Computed values

slab model of the monoclinic ZrO$_2$ (011) surface (P21/c, free-standing, 8 cation layers), clean film held at -3% biaxial lattice strain
functional: r2SCAN+rVV10
remark: not checked against measurements
cation sublattice layer spacing L1–L2 (L1 at the surface, both faces averaged): 1.522 Å
cation sublattice layer spacing L2–L3 (L1 at the surface, both faces averaged): 2.143 Å
cation sublattice layer spacing L3–L4 (L1 at the surface, both faces averaged): 1.649 Å
cation sublattice layer spacing L4–L5 (L1 at the surface, both faces averaged): 2.143 Å

unsupported 8-cation-layer HfO$_2$ (112) slab cleaved from the tetragonal P42/nmc phase, orientation given for a 3.6 × 3.6 × 5.2 Å bulk cell, top and bottom each with 2 × (O exchanged for 2 F) per 36 Å²
functional: r2SCAN+rVV10
remark: not checked against measurements; it may have no barrier to the lower form; only metastable
cation interlayer distance d_1,2, counted from the higher-vacuum-level face: 1.710 Å
cation interlayer distance d_2,3, counted from the higher-vacuum-level face: 1.894 Å
cation interlayer distance d_3,4, counted from the higher-vacuum-level face: 1.794 Å
cation interlayer distance d_4,5, counted from the higher-vacuum-level face: 1.841 Å
cation interlayer distance d_5,6, counted from the higher-vacuum-level face: 1.793 Å
cation interlayer distance d_6,7, counted from the higher-vacuum-level face: 1.907 Å